crystal	space group	system	theory	result
Pd$_{4}$GeSi	No. 12	-	r2SCAN	density of states within about 0.2 eV of the Fermi energy 0.454 states/eV per atom
InAlNSb	P3m1	-	r2SCAN	density of states within about 0.2 eV of the Fermi energy 0.206 states/eV per atom
TiCoAg$_{2}$Al$_{2}$	No. 38	-	PBE	density of states within about 0.2 eV of the Fermi energy 0.605 states/eV per atom
AgCuAu	No. 107	lattice parameters set to AgCuIn values	PW91	density of states within about 0.2 eV of the Fermi energy 0.297 states/eV per atom; ⟨v$_{F}$⟩ 10.78 10⁵ m/s